transition-state theory on HSE06-D3(BJ)//r2SCAN+rVV10 gives bis(ethylcyclopentadienyl)ruthenium adsorbed on a full inhibitor layer of (dimethylamino)trimethylsilane (bound by SiMe3(NMe2) + H* → SiC3H9* + C2H7N; 2.0 per nm²), less one molecule per cell, on (0001) surface of β-Si₃N₄ with 6.0 OH and 6.0 NH groups per square nanometre (1.50 nm² cell, gas at 10 Pa) (remark: not checked against measurements; the slab has a lower form; with estimated vibrations) a log10 of the equilibrium fractional coverage by the intact molecule at 250 °C, ignoring reactions of -3.9.
transition-state theory on r2SCAN+rVV10 predicts that MoO2Cl2 adsorbed on a full inhibitor layer of dichlorodimethylsilane (bound by SiMe2Cl2 + H* → SiC2H6Cl* + HCl; 3.6 per nm²), less one molecule per cell, on a-Al₂O₃ slab with 7.2 surface OH per nm² (1.11 nm² cell, gas at 10 Pa) (remark: not checked against measurements; one patch of a glass that a learned potential made; the slab has a lower form; with estimated vibrations) has a log10 of the equilibrium fractional coverage by the intact molecule at 400 °C, ignoring reactions of -8.5.